Computed values

r²SCAN run on Pd₈Ag [I4/mmm] finished: atomic volume = 15.2 A^3/atom
r²SCAN run on Pd₂BiSb [Pbcm] finished: atomic volume = 21.6 A^3/atom